First-principles data

Mo substituting for Si in C54 TiSi2 [Fddd] (1 in 24) was studied in HSE, where its electronic density of states near the Fermi level (within about 0.4 eV) equals 0.324 states/eV per atom.
Within PET-MAD-S 1.6 (machine-learned potential), a neutral missing Rh atom (VRh) in triclinic RhCa<sub>3</sub>Sr [P-1] (pure-element reservoirs, 30-atom supercell) is found to have a formation enthalpy of 1.33 eV.
Within r²SCAN, LiFePb2O6 [R3] (remark: doubtful: the cell may not be fully relaxed) is found to have a unit-cell parameter a of 5.357 Å and a lattice constant c of 13.81 Å.
Within r²SCAN, a neutral Y-on-Ni antisite in Y3Co7Ni2 [C2/m] (36-atom cell, from the pure elements) is found to have a formation enthalpy of 1.42 eV.
monoclinic PtSn<sub>2</sub>S<sub>6</sub> [C2/m] was studied in optB88-vdW, where its electron band mass equals 0.46 m₀.
Within r²SCAN, Pb substituting for Zn in ZnMoO4 [P2/c] (1 in 8) is found to have a calculated width of the largest electronic gap close to E<sub>F</sub> of 1.674 eV and a calculated electronic gap between occupied and empty levels of 1.674 eV. In the lab, undoped ZnMoO4 (wolframite, P2/c) shows a band gap of 3.22 eV.
A neutral O interstitial defect (O<sub>i</sub>) in tetragonal InAg<sub>2</sub>Y<sub>5</sub> [I4/mcm] (periodic cell with 32 atoms) was studied in GGA-PBEsol, where its electronic density of states near the Fermi level (within about 0.4 eV) equals 1.147 states/eV per atom.
In substituting for Sn in Hf2ZrSnSe8 [P3m1] (1 in 4) was studied in r²SCAN+D3(BJ), where its energy of substitution equals 0.30 eV.
Within r²SCAN, tetragonal In<sub>2</sub>Ir<sub>2</sub>Sr [P4/nmm] is found to have an average volume per atom of 22.6 Å^3/atom.
A (110) slab of tetragonal Cu<sub>4</sub>As [I4/m] (film thickness 8.2 Å) was studied in LDA (remark: doubtful: it includes the strain energy of another functional's geometry), where its surface formation energy equals 0.50 J m⁻².
Within MACE-MPA-0 (machine-learned potential), a (110) slab of tetragonal In<sub>8</sub>CuAgNi<sub>2</sub> [P422] (film thickness 9.3 Å) is found to have a surface formation energy of 0.53 J m⁻².
Within GGA-PBEsol, a substitutional vanadium impurity at the Ta site (next to 2 Mo, 2 Ta and 4 W) in orthorhombic Mo<sub>2</sub>W<sub>3</sub>Ta<sub>3</sub> [Amm2] (site fraction 1/12) is found to have an energy of substitution of 0.13 eV.